DFT results

Q: What does harmonic transition-state theory on RPBE//rev-vdW-DF2 give for the loss of one F atom from adsorbed RuOF to the Ru(0001) surface, leaving RuO* and F*, at a boron precoverage of 23.6 atoms per nm² (1.02 nm² cell) (remark: the surface itself rearranges; the layer rearranges into a lower form than its reference; the layer has a lower arrangement that the search missed; the search may have missed a lower arrangement of the layer; only an estimate, as no saddle converged)?
A: The log10 of the reverse rate coefficient in s⁻¹ per surface site at 300 °C, for unit coverages of the reacting species is 2.3.

Task: estimate the harmonic transition-state theory on RPBE//rev-vdW-DF2 result for the reaction SiCl4* → SiCl3* + Cl* on Si-terminated tetragonal MoSi2(112) precovered with 12.1 O per nm² (1.24 nm² cell) (remark: the surface itself rearranges; the layer rearranges into a lower form than its reference; the layer has a lower arrangement that the search missed; may include a further rebuilding of the surface).
Answer: log10 of the reverse rate coefficient in s⁻¹ per surface site at 300 °C, for unit coverages of the reacting species 1.2

Task: estimate the harmonic transition-state theory on RPBE//rev-vdW-DF2 result for the reaction Mo((CH3)3CN)2Cl2* → Mo(CH3C(CH2)(CH3)N)((CH3)3CN)Cl2* + H* on Mo(110) precovered with 6.8 N per nm² (1.75 nm² cell) (remark: the surface itself rearranges; the layer rearranges into a higher form than its reference, and a lower one may exist).
Answer: log10 of the reverse rate coefficient in s⁻¹ per surface site at 300 °C, for unit coverages of the reacting species 2.7 and log10 γ (reaction probability per gas-phase collision with the surface, no blocking by the layer, 300 °C) -19.3

Task: estimate the harmonic transition-state theory on r2SCAN+rVV10//rev-vdW-DF2 result for the splitting of surface-bound SiCl2I2 into surface-bound SiClI2 and one chlorine adatom on the silicon/titanium-terminated (131) face of C54 TiSi2 (a-axis shortest, c-axis longest) (remark: the same calculation in rev-vdW-DF2 missed its lab check on barriers; it probably has a faster way to split).
Answer: log10 of the reverse rate coefficient in s⁻¹ per surface site at 300 °C, for unit coverages of the reacting species -0.2 and log10 of the reactive sticking coefficient at 300 °C 0.0

Q: What does harmonic transition-state theory on RPBE//rev-vdW-DF2 give for the reaction RhCp(CO)2* + H* → Rh(CO)2* + CpH* on Rh(211) (remark: the saddle is only one stage's, and another may be higher; DFT didn't follow the whole path)?
A: The log10 of the reverse rate coefficient in s⁻¹ per surface site at 300 °C, for unit coverages of the reacting species is 5.6.

Q: What does harmonic transition-state theory on rev-vdW-DF2 give for the decomposition of surface-bound SiH2F2 to surface-bound SiH2F and fluorine adatom on Ir(211) (remark: this method missed its lab check on barriers; a pose with a barely broken bond is lower; it probably has a faster way to split)?
A: The log10 of the reverse rate coefficient in s⁻¹ per surface site at 300 °C, for unit coverages of the reacting species is 6.0.